Simulation summary

crystal, space group, system, theory, result
orthorhombic InScN2, "Amm2, #38", -, DFT-r2SCAN, mean electron effective mass 0.41 electron masses
rhombohedral RhRbCs2F6, "R-3, #148", -, DD-r²SCANH, calculated band gap 8.08 eV
trigonal InCu2LaO4, "P-3m1, #164", "+3% biaxial strain in the (0001) plane, other dimensions held", r²SCAN+rVV10, calculated band gap 0.44 eV
trigonal HfSi2C3, "P3m1, #156", -, DFT-HSE06, lattice constant a 3.218 Å; lattice constant c 8.104 Å; density 6.184 g/cm³; mean distance to the nearest neighbour 1.930 Å
monoclinic AlAgSeS, "Cc, #9", -, mBEEF, mean electron effective mass 0.22 electron masses
cubic AuPdRb2F6, "Fm-3m, #225", -, r²SCAN+rVV10, volume 16.3 Å³ per atom
orthorhombic AlGa2ScN4, "Cmmm, #65", "+3% biaxial strain in the (010) plane, other dimensions held", GW (G0W0@r²SCAN), calculated smallest direct gap 1.193 eV
chalcopyrite cadmium germanium arsenide, "I-42d, #122", +1.5% uniaxial strain along [110], DFT-r2SCAN, volume 25.4 Å³ per atom